Simulation summary

* Eu-doped m-ZrO2 (P21/c), 6.25 cat% Eu, with 1.56% compensating O vacancies, stress-free, one quasi-random Zr30Eu2O63 cell: LDA (remark: not checked against measurements) relative energy with respect to the ferroelectric Pca2_1 phase -24.8 meV per formula unit
* bare aluminum (111) substrate, band of the Ru-C stretch of C bonded to O and Ru (mixed with the skeletal bend at C bonded to three C and Ru; skeletal bend at Ru bonded to three Al and six C; one mode per cell) at the reacting site after the step Ru(dmbd)(CO)3 → Ru(dmbd)(CO)2* + CO* (dmbd = 2,3-dimethylbutadiene), 1.1 nm² cell: rev-vdW-DF2 (remark: such values missed their lab check in r2SCAN+rVV10; the product may have lower forms) harmonic vibrational wavenumber ν̃ 448 cm^-1
* reaction HCOOH* → HCO* + OH* on Ru(0001) precovered with 1.3 dmbd per nm², 1.59 nm² cell, dmbd: 2,3-dimethylbutadiene: optB88-vdW//rev-vdW-DF2 (remark: the same calculation in rev-vdW-DF2 missed its lab check on clean surfaces' barriers; the clean surface's cell may differ in width) ΔETS relative to the clean surface (gas-phase reference for both) -0.07 eV
* Ru2Al3 in I4/mmm, Mo migration by the vacancy mechanism, on Al's site, paired with a vacancy of Al: r2SCAN q_Bader(Mo) at the transition state -0.07 e, m_Mo at the TS 0.25 μ_B, saddle-point relaxation volume -5.5 Å³, shortest Mo–Ru separation in the transition-state geometry 2.42 Å, shortest Mo–Al separation in the transition-state geometry 2.63 Å
* a single Zr adatom at a close-packed step of Ag(100): transition-state theory on RPBE with r2SCAN+rVV10's prefactor (remark: the same calculation in r2SCAN+rVV10 missed its lab check on barriers; the adatom is metastable, as it's lower once it enters or rearranges the surface; functionals disagree on its spin; the prefactor is assumed, and may be tenfold off) frequency per pathway of exchange descent at the step edge at 25 °C 6.6e+10 s⁻¹, frequency per pathway of exchange descent at the step edge at 100 °C 1.4e+11 s⁻¹
* bare Mo(110), band of the symmetric Mo-C stretch of C bonded to three Mo, O and Ru (mixed with the antisymmetric Ru-C stretch of C bonded to three Mo, O and Ru; the lower in wavenumber of 2 such; one mode per cell) at the reacting site after the step Ru(dmbd)(CO)3 → Ru(dmbd)(CO)2* + CO* (dmbd = 2,3-dimethylbutadiene), 1.1 nm² cell: rev-vdW-DF2 (remark: not checked against measurements; the product may have lower forms) absolute IR intensity A per cell (E-field perpendicular to the surface) 1.2 km/mol
* a-Ta2O5 (4.7 OH/nm²), Cl atom (bonded to Ta of the surface) of reacted SiH2Cl2 (split into ClH2Si (on O) and Cl (on Ta)), coverage 0.79 per nm²: HSE06 ΔSCF on r2SCAN+rVV10 geometries (remark: its lab check passed, but had no case like this; one small patch, and a learned potential made the glass; the surface is metastable, as it has a lower form; other products may be lower) Cl 2p3/2 BE (vs. E_vac of the adsorbate-free surface, one-point calibration to experiment) 202.64 eV
* P at the Σ9 (114)[1-10] symmetric tilt grain boundary in fcc Ir, substituting for Ir, 3.19 solute atoms per nm²: r2SCAN (remark: a lower structure may exist) shortest phosphorus-iridium distance 2.33 Å, shortest P-P contact 2.72 Å, Bader partial charge on the P solute 0.35 e, solute-induced expansion normal to the boundary (relative to the clean boundary) -0.15 Å
* Zr diffusing along the Rh(111)/TiN(111) CSL interface (Ti termination), matched at 16:13 surface cells, rotated by 13.9°, TiN strained by -0.4% and -0.4%: r2SCAN (remark: this method missed its lab check; an idealized interface; metastable, as the host can rebuild around the defect) Ea along [-101], with any defect formation energy included 3.10 eV, Ea along [1-21], with any defect formation energy included 3.10 eV, activation energy difference relative to bulk diffusion, along the easiest direction -0.36 eV, activation energy of the triple product sδD_gb minus that of bulk diffusion (easiest direction) -0.31 eV
* Nb(CH3O)Cl4 + CH3OH → Nb(CH3O)2Cl3 + HCl (gas-phase protonolysis): r2SCAN-D4//ωB97X-D3(BJ) (remark: the same calculation in ωB97M-V missed its lab check on activation energies) ΔH‡(298 K) relative to separated reactants on the singlet surface -19.4 kJ mol⁻¹
* reaction Cu(P(CH3)3)(Cp)* + O* → Cu(cyclo[CCHCHCHCH])(P(CH3)3)* + OH* on Cu(111): r2SCAN+rVV10//rev-vdW-DF2 (remark: this method puts whole depositions too far uphill; an adsorbate's ring lies on the surface, and has nearly left its metal) reaction energy with each species adsorbed separately -0.60 eV
* the reaction SiF3CH3* → SiF2CH3* + F* on Si-terminated HfSi(210) (axes b < c < a): optB88-vdW//rev-vdW-DF2 (remark: not checked against measurements) reaction energy with each species adsorbed separately -0.59 eV